According to PBEsol on HSE06 geometries, Be on Ga's site next to In on Ga's site in wurtzite GaN (P63mc) (charge 0, spin 1/2, about C1 symmetry, nucleus: Ga with 4 N at 1.93 to 1.95 Å, 1.94 Å from the atom with the most spin) has a ⁶⁹Ga quadrupolar coupling constant CQ of 12.5 MHz and a Voronoi atomic spin population ρ of -0.001 electrons.

At the DD-PBE0 on HSE06 geometries level, arsenic substituting for gallium in monoclinic gallium oxide (charge +1, spin 1/2, on the Ga site with 4 O at a mean 1.84 Å, about Cs symmetry, nucleus: Ga with 4 O at 1.83 to 1.86 Å, 5.89 Å from the atom with the most spin) (remark: this charge is never the stable one) shows a ⁶⁹Ga quadrupolar coupling constant CQ of 14.3 MHz and a Voronoi atomic spin population ρ of 0.002 electrons.